## 1/2[1 -1 1] APB on the (3 1 0) plane of CsCl-type RuAl
r2SCAN results
remark: not checked against measurements
antiphase boundary energy γ_APB: 0.697 J m⁻²

## the a fault with a vector of about [0.67 -0.33 0.16], which began as the Al-rich antiphase boundary on (1 1 1) with displacement vector 1/2[1 -1 1] in CsCl-type IrAl
RPBE results
remark: not checked against measurements; it slid to another displacement vector as it relaxed
APB energy, Al-rich limit (μ_Al of elemental Al): -0.214 J m⁻²

## 1/2[1 -1 1] APB on the (3 1 0) plane of CsCl-type ScAl
RPBE results
remark: not checked against measurements
antiphase boundary energy γ_APB: 0.595 J m⁻²

## the Ni-rich antiphase boundary on (1 1 1) with displacement vector 1/2[1 -1 1] in CsCl-type NiAl
r2SCAN results
remark: not checked against measurements
APB energy, Al-rich limit (μ_Al of elemental Al): 1.812 J m⁻²

## Al-rich antiphase boundary on (1 1 1) with displacement vector 1/2[1 0 0] in fluorite PtAl2
PBEsol results
remark: not checked against measurements
APB energy, Al-rich limit (μ_Al of elemental Al): 0.625 J m⁻²

## CsCl-type OsAl (1 2 1) planar fault (initial APB vector 1/2[1 -1 1], final vector ≈ [0.62 -0.62 0.62])
PBEsol results
remark: not checked against measurements; it slid to another displacement vector as it relaxed
antiphase boundary energy γ_APB: 0.553 J m⁻²

## Si-rich antiphase boundary on (0 0 1) with displacement vector 1/3[0 0 -1] in C11b WSi2
PBEsol results
remark: not checked against measurements
APB energy, Si-rich limit (μ_Si of elemental Si): 2.095 J m⁻²